DFT results

* Ir4Ga3Al [P4/mmm], neutral Al-on-Ga antisite (site 1 of 2), 32-atom cell, from the pure elements: PET-MAD-S 1.6 (machine-learned potential) E_form -1.17 eV
* Cd4MgS2Se3 [Cm], nitrogen substituting for sulfur (N_S) (next to 4 Cd), 1-in-6 replacement: r²SCAN lattice parameter a 7.217 Å, b 4.170 Å, length of lattice vector c 17.48 Å, mean dopant–neighbour distance over the 4 closest atoms 2.181 Å, change in average atomic volume -3.120 %
* PuPd2Si2 [I4/mmm], (100) surface, 4.0 Å film: r²SCAN (remark: not the ground state) work function Φ 4.15 eV
* NiSi [Pmmn], Bi substituting for Si, 1 in 16: SG4 substitution energy E_sub 3.63 eV